DFT-LDA run on MoRuCoPtSi8 (P2/m) finished: mean bond length at the Ru site for 8-fold coordination = 2.412 Å, mean bond length at the Mo site for 8-fold coordination = 2.513 Å